First-principles data

Within r²SCAN+rVV10, a (210)-oriented surface of Ag4Se5Sn [P21/c] (remark: perhaps lowered by a distortion) is found to have a γ_surf of 0.39 J m-2.
Within r2SCAN, a (110)-oriented surface of AcAu2Cd4 [P42/mnm] is found to have a γ_surf of 0.83 J m-2.
The (10-11) surface of BaZn2As2 [P-3m1] was studied in r2SCAN, where its γ_surf equals 0.34 J m-2.
Within r2SCAN, the (111) surface of AgPt5S8 [F-43m] is found to have a γ_surf of 0.65 J m-2.
Within r2SCAN, a (101)-oriented surface of AgBaFSe [P4/nmm] is found to have a γ_surf of 0.57 J m-2.
A (321)-oriented surface of Ge4Ir4Na3 [I-43m] was studied in r2SCAN, where its γ_surf equals 1.20 J m-2.
A (100)-oriented surface of GaLa12Ni6 [Im-3] (spin-paired calculation) was studied in r2SCAN, where its γ_surf equals 0.85 J m-2.
Within r²SCAN+rVV10, a (301)-oriented surface of As12BaRh4 [Im-3] is found to have a γ_surf of 1.10 J m-2.
A (100)-oriented surface of Ag2GeMgO4 [I-4] was studied in r2SCAN, where its γ_surf equals 1.00 J m-2.
Within r2SCAN, a (110)-oriented surface of As2Rh4Sr [P42/mnm] is found to have a γ_surf of 1.29 J m-2.
Within r2SCAN, a (2-1-12)-oriented surface of CaIr2O6 [P-31m] is found to have a γ_surf of 1.08 J m-2.
A (401)-oriented surface of Co4Fe5Ge [C2/m] was studied in r2SCAN, where its γ_surf equals 2.55 J m-2.
Within r2SCAN, a (10-2)-oriented surface of Bi3Nb12O36W [P1] (remark: may be polar) is found to have a γ_surf of 0.75 J m-2.
Within r²SCAN+U, the (301) surface of LuCuO3 [Pnma] (remark: may be polar) is found to have a γ_surf of 1.38 J m-2.
Within r²SCAN+rVV10, the (001) surface of Cu2MgSnSe4 [I-42m] (remark: may be polar) is found to have a γ_surf of 1.06 J m-2.
Within r2SCAN, the (131) surface of LaNi2Si [Cmcm] (no spin) is found to have a γ_surf of 1.26 J m-2.